First-principles data

Compound  Space group  Case  Method  Remark  Result
VSi2  P6222  off-center Cl on V's site  PBEsol + defect scattering theory  not checked against measurements; only the initial slope, as a whole at.% may add far less  Δρ0,avg/c in the dilute limit 68.9 μΩ cm per at.%
Os₂Al₃  I4/mmm  N interstitial defect  PBEsol + defect scattering theory  not checked against measurements  Δρ0,avg/c in the dilute limit 47.9 μΩ cm per at.%
Al₃Zr (zirconium trialuminide)  Pm3̄m  N interstitial defect  PBEsol + defect scattering theory  not checked against measurements  specific residual resistivity (dilute limit) 9.52 μΩ cm per at.%
AuAl₂ (purple plague)  Fm3̄m  C atom occupying an Au lattice site  PBEsol + defect scattering theory  not checked against measurements; spin-orbit coupling would change it; another form has nearly the same energy  specific residual resistivity (dilute limit) 12.5 μΩ cm per at.%